First-principles data

When hafnium-site aluminum next to hafnium-site silicon in ordered Hf0.5Zr0.5O2 (Pc, No. 7) (atomically ordered alloy) is calculated with r²SCAN, the binding energy (positive if they attract) (Al_Hf(0) + Si_Hf(0) → Al_Hf–Si_Hf(0)) is 0.75 eV and the binding energy (positive if they attract) (Al_Hf(-1) + Si_Hf(0) → Al_Hf–Si_Hf(-1)) is 0.78 eV.

When the (010) surface plane of RbPSe6 (Pca21, No. 29) (Se-terminated, with Se and 2 Se beneath, from the bulk band edges) is calculated with HSE06, the ionization energy is 6.09 eV.